Q: What does r2SCAN+rVV10 give for WSTe [R3m]?
A: The computed minimum direct band gap is 1.776 eV.

Q: What does PBEsol give for ordered Sn0.0625Ge0.0625Si0.875 [P-42m, no. 111]?
A: The length of lattice vector a is 5.520 Å and the cell parameter along the c axis is 11.04 Å.

Task: estimate the PBE result for the (001) surface of Mg2MnB6 [C2/m] (18.6 Å film).
Answer: mean distance to the closest neighbouring atom 1.927 Å, height difference between the highest and lowest nuclei in the film 16.68 Å and minimum atomic pair distance r_min 1.623 Å

Q: What does LDA give for the (010) surface of Zr2CoP [P21/m] (5.5 Å film) (remark: doubtful: it includes the strain energy of another functional's geometry)?
A: The surface energy γ is 2.28 J m-2.